Computed values

formula & space group & system & method & remark & result \\
\hline
monoclinic Ca1 Cu1 La1 Te3(001) slab & #11 & 9.6 Å thick & DFT-HSE06 & - & mean nearest-neighbour distance 2.919 Å; separation of the film's two opposite outermost atomic planes 7.024 Å; closest atom–atom distance 2.681 Å \\
Pb2Bi2S3Po2 & P-3m1 & - & DSH & - & theoretical largest spacing between adjacent energy levels near the Fermi level 0.467 eV; theoretical E_LUMO − E_HOMO 0.467 eV \\
cubic Ca2 Cu1 O6 Sc1 & #225 & - & DFT-r2SCAN & - & volumetric mass density 4.133 g/cm³; mean nearest-neighbour distance 2.033 Å; cell length a 7.705 Å; mean Ca–neighbor distance (12 nearest neighbors) 2.726 Å \\
cubic Al1 Ba1 Bi1 O6 Pb1 & #216 & - & DFT-PBEsol & - & formation energy -1.93 eV atom⁻¹ \\
Hf3NbCN2 & Imm2 & (010) surface, 9.0 Å film & DFT-r2SCAN & - & mean nearest-neighbour distance 2.176 Å; separation of the film's two opposite outermost atomic planes 7.090 Å; closest atom–atom distance 2.095 Å \\
monoclinic B2 Pd2 Pt1 & #5 & - & BLYP & doubtful: it includes the strain energy of another functional's geometry & formation energy -0.10 eV atom⁻¹ \\
tetragonal Br5 Fr2 Nb1 Se1 & #107 & neutral Fr-site vacancy, periodic cell with 36 atoms & DFT-r2SCAN & - & theoretical largest spacing between adjacent energy levels near the Fermi level 1.614 eV; theoretical E_LUMO − E_HOMO 0.000 eV \\
trigonal In1 La1 Rh1 & #157 & neutral La-on-In antisite, 27-atom supercell, referenced to the pure elements & DFT-r2SCAN & - & formation energy E_f 0.46 eV \\